Calculated properties

PBEsol ΔSCF on r²SCAN+rVV10 geometries run on a-SiO₂ (4.1 Si-CH₃/nm²), N atom (in a molecule with no bond to the surface; bonded to 2 C and Hf; one of 3 alike) of intact adsorbed HfCp(NMe2)3, θ = 0.69 nm⁻² (remark: not checked against measurements; one small patch, and a learned potential made the glass) finished: N 1s binding energy shift vs. N bound to 2 C and Hf in HfCp(NMe2)3 vapor = -0.88 eV
PBEsol ΔSCF on r²SCAN+rVV10 geometries run on surface-hydroxylated m-HfO₂(001) (7.6 OH_br/nm²), N atom (in C6H16HfN2; bonded to 2 C and Hf) of the adsorbed product of the step O-H* + O-Hf(NEtMe)3* → (O)2Hf(NEtMe)2* + HNEtMe (earlier: Hf(NEtMe)4 binds at O-H and loses NEtMe as HNEtMe), θ = 0.95 nm⁻² (remark: not checked against measurements; the product may have lower forms) finished: E_B(N 1s) − E_B(N 1s of N bonded to 2 C and one Hf in gaseous TEMAH) = -0.14 eV